DFT results

Crystal & Symmetry & Case & Functional & Remark & E$_{form}$ [eV per atom] & expt. \\
\hline
orthorhombic HfNbPt$_{14}$ & Cmmm, No. 65 & - & PET-MAD-S 1.6 (machine-learned potential) & - & -0.52 & - \\
monoclinic ordered Al$_{0.625}$Ga$_{0.375}$P$_{0.5}$As$_{0.5}$ & Cm, No. 8 & - & DFT-LDA & doubtful: it includes the strain energy of another functional's geometry & -0.24 & - \\
tetragonal Sc$_{3}$Co$_{2}$Zn & P4/mmm, No. 123 & - & GGA-PBEsol & - & -0.37 & - \\
In2O3 & C2/m & - & r2SCAN+rVV10 & doubtful: it includes the strain energy of another functional's geometry & -1.85 & In2O3 (cubic, Ia-3): formation enthalpy -925.79 kJ/mol (298.15 K) \\
tetragonal Sc$_{2}$Ge & P4/nmm, No. 129 & - & r²SCAN & - & -0.79 & - \\
monoclinic ordered ZrTa$_{2}$MoSi$_{0.5}$Ge$_{1.5}$ & C2, No. 5 & - & GGA-PBEsol & - & -0.41 & - \\
monoclinic K$_{2}$PbSn$_{2}$Se$_{4}$ & C2/m, No. 12 & - & r2SCAN+rVV10 & doubtful: it includes the strain energy of another functional's geometry & -0.83 & - \\
monoclinic ordered WS$_{1.5}$Te$_{0.5}$ & P2/m, No. 10 & two-dimensional crystal, 1 layer & r2SCAN+D3(BJ)-ATM+SOC & - & -0.65 & - \\